Q: What does r2SCAN give for ZrNbC2 (R-3m)?
A: The elongation of the equilibrium shape is 1, the flatness of the equilibrium shape is 1, the share of the equilibrium shape on its main form of face is 100 %, the mean surface energy of the equilibrium shape is 1.58 J/m², the formation energy of a 5 nm particle is -0.667 eV per atom and the sphericity of the equilibrium shape is 0.81.

Q: What does r2SCAN+U give for Ni7CrTa16O48 (C2/m)?
A: The formation energy is -2.81 eV/atom.

Q: What does r2SCAN give for Nb36Ga17C18P (P-6m2)?
A: The volume is 14.4 Å³/atom.

Q: What does r2SCAN give for interstitial Br (Br_i) in Sr7Nb6O21 (R-3) (remark: for that concentration alone)?
A: The binding energy of one added Br atom is -1.26 eV.

Task: estimate the r2SCAN result for the (110) Zr4Co3Ni surface (Im-3m) (slab: large).
Answer: adsorption energy of H by r2SCAN -0.96 eV, adsorption energy of S by r2SCAN -3.11 eV and adsorption energy of H less that of S by r2SCAN 2.15 eV

Task: estimate the r2SCAN+rVV10 result for RbSb2Se4 (P-1).
Answer: shear modulus 12 GPa and Young's modulus 30 GPa

Task: estimate the r2SCAN+rVV10 result for In4SbTe3 (I4/mmm).
Answer: elongation of the equilibrium shape 1.02, flatness of the equilibrium shape 1, mean surface energy of the equilibrium shape 0.44 J/m², formation energy of a 5 nm particle -0.230 eV per atom, sphericity of the equilibrium shape 0.88 and share of the equilibrium shape on {001} 24.8 %

Task: estimate the r2SCAN result for V6MnSi (Pm-3).
Answer: magnetic moment 0.01 μB/atom

Q: What does HSE06 give for Mg3HgO4 (Pm-3m)?
A: The calculated least direct gap is 3.50 eV.

Q: What does r2SCAN+DMFT at 600 K with a fixed double counting give for Y3FeGe3 (C2/m) (double counting: fixed, kelvin: 600)?
A: The magnetic ions' share of the states at the poorer edge of the gap by DMFT, taken as 0 if there is no gap or a wide band sets it is 0.00 %.

When Tm2S3 (cubic) is measured, the band gap is 2.43 eV.
Task: estimate the HSE06+D3 result for Tm2S3 (Pnma) (remark: 4f levels left out).
Answer: calculated least direct gap 1.22 eV and calculated band gap with spin-orbit coupling 1.19 eV

Q: What does r2SCAN give for Ba2MgAsP (Cmc21)?
A: The shear modulus is 24 GPa and the Young's modulus is 60 GPa.

Task: estimate the HSE06 result for Mg3Nb2O8 (I41/a).
Answer: calculated band gap 5.38 eV

Q: What does r2SCAN give for Sc5Ge2 (C2/c)?
A: The formation energy is -0.64 eV/atom.

Q: What does HSE06 give for SrSbO3 (P2_1/c)?
A: The calculated least direct gap is 2.95 eV, the density is 6.00 g/cm³ and the energy above competing phases is 143 meV/atom.

Q: What does r2SCAN give for the (331) Nd2Hf2O7 surface (Fd-3m)?
A: The surface energy is 1.39 J/m2.

Task: estimate the r2SCAN+rVV10 result for Bi24PdAs7S48 (P1) (remark: the magnetic order is undecided).
Answer: largest atomic moment 0.35 μB, magnetisation 0.01 T and lead of parallel spins over the best other order -1 meV per magnetic atom

Q: What does r2SCAN+rVV10 give for the (10-1) Au3Ga(NO2)4(NO3)16 surface (P-1)?
A: The surface energy is 0.26 J/m2.

Task: estimate the r2SCAN result for Fe3Pt4Cu (P4/mmm).
Answer: shear modulus 82 GPa and Young's modulus 218 GPa

Q: What does r2SCAN give for the (103) TbIrGa3 surface (Pnma)?
A: The surface energy is 1.35 J/m2.

Task: estimate the r2SCAN result for the (201) Fe2Co5Sn surface (Pbam).
Answer: surface energy 1.82 J/m2

Task: estimate the r2SCAN result for Fe6CoGe (R-3m).
Answer: bulk modulus 169 GPa

Task: estimate the r2SCAN+rVV10 result for La2InBi4 (P-4m2).
Answer: elongation of the equilibrium shape 1.01, flatness of the equilibrium shape 1, mean surface energy of the equilibrium shape 0.73 J/m², formation energy of a 5 nm particle -0.565 eV per atom and sphericity of the equilibrium shape 0.97

Q: What does r2SCAN give for Hf7SiO16 (P1)?
A: The shear modulus is 73 GPa and the Young's modulus is 191 GPa.

Q: What does r2SCAN+rVV10 give for the (110) In2SnTe surface (I-42d)?
A: The surface energy is 0.48 J/m2.

Q: What does r2SCAN+rVV10 give for Ba2InI (Cmcm)?
A: The volume is 38.9 Å³/atom.

Task: estimate the r2SCAN result for CoSn3Ge8Te12 (P1).
Answer: volume 29.1 Å³/atom

Task: estimate the the study of doping limits (r2SCAN, against HSE06's band edges) result for Y3SbO7 (Cmcm).
Answer: n-type doping limit below the conduction-band bottom 1.17 eV and p-type doping limit above the valence-band top 1.14 eV

Q: What does HSE06 give for Mg3CdSe4 (P-43m)?
A: The formation energy is -1.25 eV/atom.

Q: What does r2SCAN give for the (110) Pr3Si2 surface (P4/mbm)?
A: The work function is 2.64 eV.

Task: estimate the r2SCAN+rVV10 result for Y4BeI5 (C2/m).
Answer: density 5.12 g/cm³, energy above competing phases -5 meV/atom, cohesive energy 4.01 eV/atom and states at Fermi level 0.31 per eV per atom

Q: What does RPBE give for the (121) Ca3Au4Ga4 surface (Immm)?
A: The adsorption energy of H by RPBE is -0.09 eV, the adsorption energy of OH by RPBE is -1.35 eV and the adsorption energy of H less that of OH by RPBE is 1.26 eV.